First-principles data

formula	space group	system	method	remark	result
HfO₄W(100) surface	#65	slab thickness = 10.2 Å	r²SCAN	-	DOS within ~0.2 eV of EF 0.466 states/eV per atom
AgAlZr(110) surface	#107	slab thickness = 10.7 Å	optPBE-vdW	-	DOS within ~0.2 eV of EF 0.658 states/eV per atom
AsBaMn₂P(100) surface	#107	slab thickness = 3.8 Å	GGA-PBEsol	-	DOS within ~0.2 eV of EF 0.580 states/eV per atom; spin polarization near EF -46.12 %; largest on-site spin moment 2.943 Bohr magnetons
Ag₃Cu(112̄0) surface	#187	slab thickness = 7.0 Å	GGA-PBEsol	doubtful: the cells may differ in a second way, such as a distortion that only some of them made, so their differences needn't come from the stated change	DOS within ~0.2 eV of EF 0.309 states/eV per atom
Sc4AgCu	P4/mmm	(110) surface, 9.1 Å film	HSE	-	DOS within ~0.2 eV of EF 0.582 states/eV per atom; spin polarization near EF -3.29 %; largest on-site spin moment 0.248 Bohr magnetons
InO₄W(010) surface	#65	slab thickness = 3.5 Å	r²SCAN	-	DOS within ~0.2 eV of EF 0.601 states/eV per atom
NbZr₂	-	(100) slab, t ≈ 8 Å, outermost Nb atoms replaced with Mo	GGA-PBEsol	-	DOS within ~0.2 eV of EF 1.247 states/eV per atom
Hf5MoFe4	P4/mmm	(110) surface, 8.8 Å film	r2SCAN+rVV10	-	DOS within ~0.2 eV of EF 0.871 states/eV per atom; spin polarization near EF -26.13 %; largest on-site spin moment 2.414 Bohr magnetons